Calculated properties

1. GaAl4N5 (space group Immm): TASK hole effective mass m$_{h}$* harmonically averaged over directions 0.666 mₑ
2. Na2AlScTe4 (space group P2/m): r2SCAN (remark: doubtful: the gap is so narrow that the bands may be inverted) hole effective mass m$_{h}$* harmonically averaged over directions 0.303 mₑ
3. Mg2Ga4SnGeN8 (space group Amm2): PBEsol+D3 (remark: doubtful) hole effective mass m$_{h}$* harmonically averaged over directions 1.230 mₑ
4. Pb3SSeTe (space group #12): PBEsol (remark: doubtful: the gap is so narrow that the bands may be inverted) hole effective mass m$_{h}$* harmonically averaged over directions 0.108 mₑ
5. CdPbI4 (space group C2/m), two-dimensional (2D) nanosheet, layer count 2: vdW-DF-cx hole effective mass m$_{h}$* harmonically averaged over directions 0.792 mₑ
6. La$_{2}$TaNbO$_{8}$ (space group C2): PBEsol (remark: doubtful) hole effective mass m$_{h}$* harmonically averaged over directions 2.100 mₑ
7. MgV$_{2}$Cl$_{6}$ (space group C2/m), sheet, 2L: HSE12 (remark: not the ground state; doubtful) hole effective mass m$_{h}$* harmonically averaged over directions 5.255 mₑ
8. Cs$_{2}$CuAs (space group Cmcm): PBEsol hole effective mass m$_{h}$* harmonically averaged over directions 0.913 mₑ, shear modulus (VRH average) 5.82 GPa, Young's modulus E in the Hill approximation 15.77 GPa, highest zone-center phonon frequency of the computed cell 275.2 cm⁻¹, ν$_{H}$ 0.355, aggregate compressional wave velocity V$_{P}$ 2.271 km/s
9. Sn2SiSe3S (space group Cm): HSE06 hole effective mass m$_{h}$* harmonically averaged over directions 0.240 mₑ
10. Li2PdI6 (space group P-31m): mBEEF (remark: doubtful) hole effective mass m$_{h}$* harmonically averaged over directions 0.738 mₑ
11. Sb$_{2}$OS$_{2}$ (space group Cmc2$_{1}$): rVV10 hole effective mass m$_{h}$* harmonically averaged over directions 0.419 mₑ
12. ZrOTe (space group P4/nmm), sheet, 1 layer: mTASK hole effective mass m$_{h}$* harmonically averaged over directions 0.310 mₑ
13. GaPbIO$_{6}$ (space group P312): optPBE-vdW hole effective mass m$_{h}$* harmonically averaged over directions 0.675 mₑ
14. W3MoS8 (space group Pm): rev-vdW-DF2 hole effective mass m$_{h}$* harmonically averaged over directions 0.705 mₑ
15. SnGeS$_{3}$ (space group P2$_{1}$/c), sheet, layer count 1: r2SCAN hole effective mass m$_{h}$* harmonically averaged over directions 1.634 mₑ
16. Hg3Zn3S4Te2 (space group Cm): r2SCAN hole effective mass m$_{h}$* harmonically averaged over directions 0.168 mₑ